DFT results

Q: What does HSE06 on r2SCAN geometries give for an O atom (bonded to 1 In, 1 Ga and 1 Zn; to 1 In, 1 Ga and 2 Zn without the defect; 2.39 Å from the defect) at an O vacancy (charge +2; the missing O was bonded to 3 In and 1 Ga; nearest metals In at 2.2 Å, Ga at 2.2 Å, In at 2.4 Å, In at 2.9 Å and Zn at 3.5 Å) in non-crystalline InGaZnO4 (remark: such values missed their lab check; a learned potential made the glass)?
A: The nuclear quadrupole coupling constant C_Q of ¹⁷O is 5.41 MHz.